First-principles data

Compound, Case, Functional, Remark, Desorption energy of the etch product [eV]
"fluorinated monoclinic ZrO2(-111), with 18.0 F per nm²", "reaction Zr(NMe2)4* → Zr vacancy + Zr(NMe2)4(g) at a top Zr atom (originally bonded to 6 F; already out on the surface, 6.4 Å from its lattice site), in a rebuilt form of the surface, 1.33 nm² cell", r2SCAN+rVV10, "not checked against measurements; includes a rearrangement of the surface; the surface has many rebuilt forms, and lower ones may exist; the surface is metastable, as it has a lower form", 3.49